Calculated properties

Within DFT (r2SCAN), Cr_Ge in chalcopyrite CdGeAs2 (25% Cr doping) is found to have a net spin magnetization integrated over the cell of 2 μ_B and a largest local spin magnetic moment μ_spin of 2.728 μ_B.
AuZn2Ga [P4/mmm] was studied in hybrid DFT (HSE06), where its calculated bandgap equals 0.0 eV.